First-principles data

We ran r²SCAN on a two-dimensional crystal of bismuth selenide (Bi2Se3) and found that its ionization energy is 6.3 eV.

When a sheet of PbCl2 (-0.5% uniaxial strain along a shortest lattice vector) is calculated with RPBE, the ionization energy is 7.4 eV.

When a two-dimensional crystal of In2Ga4Se3S3 (uniaxial strain of +6% parallel to the shortest primitive vector, no Poisson relaxation) is calculated with GGA-PBEsol (remark: doubtful), the ionization energy is 5.9 eV.

We ran LDA on a two-dimensional crystal of indium selenide (InSe) and found that its ionization energy is 6.2 eV.

When a two-dimensional crystal of MoSeTe is calculated with LDA (remark: doubtful), the ionization energy is 5.8 eV.

We ran HSE06@PBE on a two-dimensional crystal of gallium telluride (GaTe) (ε_biax = +1.5% in plane) and found that its ionization energy is 5.6 eV.

We ran r²SCAN+SOC on a two-dimensional crystal of tin scandium telluride (SnSc2Te4) and found that its ionization energy is 5.3 eV.

When a two-dimensional crystal of InSbSe3 (lattice parameters set to BiSbSe3 values) is calculated with HSE06@PBE (remark: doubtful), the ionization energy is 5.7 eV.

When a two-dimensional crystal of lead cadmium bromide (PbCdBr4) (ε_biax = +1% in plane) is calculated with HSE, the ionization energy is 7.4 eV.

When a two-dimensional crystal of Bi3GaSe3Te3 is calculated with LDA, the ionization energy is 5.7 eV.

We ran r²SCAN on a sheet of HgSnS2 (remark: doubtful) and found that its ionization energy is 5.3 eV.

When a two-dimensional crystal of gallium sulfide (GaS) (ε_biax = +1.5% in plane) is calculated with PBE0@PBE, the ionization energy is 7.1 eV.

When a two-dimensional crystal of Mo3S5Te is calculated with GGA-PBEsol (remark: doubtful), the ionization energy is 5.3 eV.

When a sheet of MoTe2 (+1.5% uniaxial strain in its plane, at right angles to a shortest lattice vector) is calculated with LDA, the ionization energy is 5.2 eV.

When a sheet of Hf3S4Se2 (-0.75% biaxial strain in its plane) is calculated with GGA-PBEsol, the ionization energy is 5.9 eV.

We ran revPBE on a two-dimensional crystal of tin selenide (SnSe) and found that its ionization energy is 4.4 eV.